r²SCAN+U run on monoclinic Li₄Ni₃Sn₃Nb₂O₁₆ in Cm, monoclinic finished: net moment = 0.00 μB/atom